Crystal, Space group, Case, Functional, Result
ordered Mg0.125Cd0.875Te, F-43m, electron transport, HSE06 with spin–orbit coupling, maximum power factor per unit relaxation time (PF/τ) at 300 K 1.3 ×10¹⁰ W/(m K² s); maximum power factor per unit relaxation time (PF/τ) at 600 K 3.6 ×10¹⁰ W/(m K² s); maximum power factor per unit relaxation time (PF/τ) at 900 K 6.4 ×10¹⁰ W/(m K² s)
alpha-lead monoxide, P4/nmm, at a temperature of 600 K, r2SCAN+rVV10, 3rd-order/2nd-order force ratio in percent for thermal displacements with classical statistics 25; percent 4-phonon contribution to τ⁻¹ of heat-carrying phonons 18; percent of lattice heat conduction due to interband phonon tunneling 7
Mg5TeSe4, P3m1, -, r2SCAN+rVV10, vibrational free energy at 50 K 33 meV per atom; vibrational free energy at 100 K 29 meV per atom; vibrational free energy at 200 K 9 meV per atom; vibrational free energy at 298 K -21 meV per atom; vibrational free energy at 600 K -155 meV per atom; vibrational free energy at 1000 K -392 meV per atom
ordered AgTe0.5SeS0.5, Cc, -, r2SCAN+rVV10, vibrational free energy at 50 K 20 meV per atom; vibrational free energy at 100 K 12 meV per atom; vibrational free energy at 200 K -17 meV per atom; vibrational free energy at 298 K -59 meV per atom; vibrational free energy at 600 K -229 meV per atom; vibrational free energy at 1000 K -514 meV per atom